Calculated properties

| formula | symmetry | case | functional | volume [Å³ per atom] |
|---|---|---|---|---|
| Fe₂CoNi | No. 187 | -1% (112̄0) biaxial strain | MEAM (force field) | 11.3 |
| Nb₃V₂N₅ | No. 139 | - | PBEsol | 9.8 |